Computed values

Na2PtCuAl4Ge2 (I4/mmm), (001)-oriented surface | PBEsol | surface energy 0.2 J/m2